Simulation summary

With r²SCAN on HSE06 geometries, we obtain for an interstitial hydrogen atom adjacent to oxygen-site nitrogen in cubic Y2O3 (charge +1, spin 1/2, about C1 symmetry, nucleus: Y with 5 O at 2.19 to 2.29 Å, 1 H at 2.43 Å and 1 N at 2.44 Å, 2.44 Å from the atom with the most spin) (remark: this charge is never the stable one; the isotropic part lacks core polarization) an isotropic hyperfine constant a of yttrium-89 of -18.2 MHz and an anisotropic ⁸⁹Y hyperfine parameter b (A∥ = a + 2b) of -8.31 MHz.